{"formula": "red copper oxide", "sg": "Pn-3m, #224", "case": "platinum-on-copper substitution (PtCu)", "xc": "r²SCAN", "nearest-neighbour Pt–O distance, charge state +1 [Å]": 2.04, "platinum displacement from the lattice site in the +1 charge state [Å]": 0.01, "nearest-neighbour Pt–O distance, charge state 0 [Å]": 2.05, "platinum displacement from the lattice site in the 0 charge state [Å]": 0.01, "nearest-neighbour Pt–O distance, charge state -1 [Å]": 2.05, "platinum displacement from the lattice site in the -1 charge state [Å]": 0.01}